Crystal; Case; Method; Remark; Result
dehydrated amorphous SiO2 surface exposing strained silicon atoms and bearing 1.4 free OH groups per square nanometer; C atom (bonded to 3 H and S) of intact adsorbed MeSH, coverage = 0.69/nm2; HSE06 ΔSCF on r2SCAN+rVV10 geometries; "its lab check passed, but had no case like this; one small patch, and a learned potential made the glass; the surface is metastable, as it has a lower form"; core-level C 1s binding energy (from the vacuum level of the adsorbate-free surface, calibrated to one measured line) 292.25 eV
hydroxylated monoclinic HfO2(-111) surface (2.3 terminal OH/nm², 2.3 bridging OH/nm²); "C atom (bonded to 2 H, O and C; one of 3 alike) of intact adsorbed (3-aminopropyl)triethoxysilane, coverage = 0.76/nm2"; PBEsol ΔSCF on r2SCAN+rVV10 geometries; "its lab check passed, but had no case like this; partly dissociated, with a bond stretched by over 18%; a bond of the surface opens"; core-level C 1s binding energy (from the vacuum level of the adsorbate-free surface, calibrated to one measured line) 291.22 eV
bare α-Al2O3(0001); "C atom (in C2H5; bonded to 3 H and C; one of 2 alike) of reacted AlEt3 (split into C2H5Al (on O) and 2 × C2H5 (on Al)), coverage 0.73 per nm²"; PBEsol ΔSCF on r2SCAN+rVV10 geometries; "its lab check passed, but had no case like this; other products may be lower"; core-level C 1s binding energy (from the vacuum level of the adsorbate-free surface, calibrated to one measured line) 288.77 eV
Si(100)-(2×1):H with H–Si–Si–H dimers; "C atom (in C4H10AlO; bonded to 3 H and C; one of 2 alike) of the adsorbed product of the step Si-H* + AlMe2(OiPr) → Si-AlMe(OiPr)* + CH4, coverage = 0.85/nm2"; r2SCAN ΔSCF on r2SCAN+rVV10 geometries; "its lab check passed, but had no case like this; the product may have lower forms"; core-level C 1s binding energy (from the vacuum level of the adsorbate-free surface, calibrated to one measured line) 289.30 eV
Ru(0001), with a quarter layer of O in hcp hollows (2×2); C atom (bonded to H, 2 C and Co, and to Ru of the surface) of intact adsorbed CoCp2, coverage 0.99 per nm²; r2SCAN ΔSCF on r2SCAN+rVV10 geometries; its lab check passed, but had no case like this; core-level C 1s binding energy (from the Fermi level, calibrated to one measured line) 284.94 eV
uncovered (110) face of molybdenum; C atom (bonded to F and 2 C, and to Mo of the surface) of intact adsorbed hexafluorobutadiene, coverage = 0.89/nm2; RPBE ΔSCF on r2SCAN+rVV10 geometries; "its lab check passed, but had no case like this; at best metastable, as a reacted form is lower"; core-level C 1s binding energy (from the Fermi level, calibrated to one measured line) 285.94 eV